Formula & Space group & Case & Method & Remark & Result \\
\hline
reaction Mo((CH3)3CN)2(N(CH3)2)2* → Mo(CH3C(CH2)(CH3)N)((CH3)3CN)(N(CH3)2)2* + H* on Si-terminated Mo3Si(110) & - & - & RPBE//rev-vdW-DF2 & the reactant is unbound in this method, so this means little & activation energy from the adsorbed reactant 1.64 eV \\
the reaction Ta(CH3)3Cl2* + H* → Ta(CH3)3Cl* + HCl* on Si-terminated TaSi2(10-12) & - & - & optB88-vdW//rev-vdW-DF2 & the same calculation in rev-vdW-DF2 missed its lab check & activation energy E$_{a}$ (reference: reactants adsorbed separately) 1.35 eV \\
SiCl$_{2}$* → SiCl* + Cl* on Cu(111) & - & - & harmonic transition-state theory on RPBE//rev-vdW-DF2 & - & log10 of the rate constant of the forward reaction in s⁻¹ at 200 °C 7.4; log10 of the rate constant of the forward reaction in s⁻¹ at 300 °C 8.3; log10 of the rate constant of the forward reaction in s⁻¹ at 400 °C 8.9; common logarithm of the rate constant of the back reaction in s⁻¹ per site, at 300 °C and unit coverages 9.6; log10 of the reactive sticking probability at 300 °C 0.0 \\
wurtzite AlN with Sc on 27.1% of the cation sites & - & (0001) film at -1% biaxial strain, one quasi-random Al35Sc13N48 cell, uniform polarization reversal through the layered hexagonal structure & r2SCAN+rVV10 & this method missed its lab check; real films switch at far lower fields & forward intrinsic coercive field (maximum-slope estimate from the switching path) 30.8 MV/cm; backward intrinsic coercive field (maximum-slope estimate from the switching path) 30.4 MV/cm \\
Al(CH$_{2}$CHCH$_{2}$)I$_{2}$* dissociation into AlI$_{2}$* and CH$_{2}$CHCH$_{2}$* on the Al/Rh-terminated RhAl(110) surface & - & - & optB88-vdW//rev-vdW-DF2 & the same calculation in rev-vdW-DF2 missed its lab check & activation energy from the adsorbed reactant 1.08 eV; TS energy vs. gas-phase reactant -2.34 eV \\
InSr & Fdd2 & relaxed using the r2SCAN functional, c the shortest axis and b the longest & LAK & its Fermi surface is small, so slight doping could change this greatly & ballistic-limit conductance per cross-sectional area, current crossing the (111) plane 0.0484 ×10¹⁵ S/m² \\
amorphous Ga-Zn oxide (Ga:Zn = 2:1) & - & Ga atom (neighbours O at 1.79, 1.84 and 1.90 Å; H at 1.64 Å; nearest metal Ga at 3.00 Å; 1.64 Å from the defect) at an O vacancy holding one H (charge +1; as H on metal; the missing O was bonded to 3 Ga; nearest metals Ga at 1.8 Å, Ga at 2.0 Å, Ga at 2.3 Å, Ga at 3.3 Å and Zn at 3.4 Å) & r2SCAN ΔSCF & not checked against measurements; a learned potential made the glass; without the cell's charged background, about 0.2 eV higher per unit of positive charge & ΔE$_{B}$(Ga 2p) with respect to the pristine-film Ga average 0.46 eV \\
bare TiN(100) & - & RuO4 adsorbed, 1.16 nm² cell & optB88-vdW//r2SCAN+rVV10 & not checked against measurements; the adsorbed molecule has a nearly broken bond & adsorption energy for molecular (undissociated) adsorption, negative if favourable -7.72 eV \\